Computed values

formula & symmetry & functional & result \\
\hline
BiMnO(PO$_4$) & P$\bar{1}$ & r²SCAN+U & E$_{hull}$ 0.0 meV/atom; calculated density 5.91 g/cm3; SOC-corrected formation energy -2.125 eV atom⁻¹ \\
Na$_2$Al(OH)$_4$Cl & P4/nmm & r²SCAN shifted to the HSE06 gap & direct optical absorption onset E$_{onset}$ at 1 μm⁻¹ 6.97 eV; calculated blueshift of the absorption onset from the bandgap 0.48 eV; direct optical absorption onset E$_{onset}$ at 10 μm⁻¹ 7.41 eV; coefficient of direct absorption for 589 nm light 0.00 per μm; theoretical maximum power conversion efficiency of a 0.5 μm thick solar cell from direct absorption 0.0 % \\